DFT results

ordered CdS0.5Te0.5 (space group R-3m, #166), at 2 GPa | rVV10 | lowest q = 0 optical phonon frequency ν_opt (minus sign if imaginary): 62.19 1/cm
Al5Sb3O3 (space group Pmm2, #25) | DFT-r2SCAN | theoretical band gap Eg: 0.00 eV
Ca3BrCl5 (space group Amm2, #38) | DFT (LDA) | direction-averaged optical dielectric constant: 3.499 | long-wavelength index of refraction (isotropic average): 1.871
Y3PdCd2 (space group P4/mmm, #123) | DFT-r2SCAN (remark: without LO-TO splitting) | highest phonon wavenumber at q = 0 (without LO–TO splitting): 166 1/cm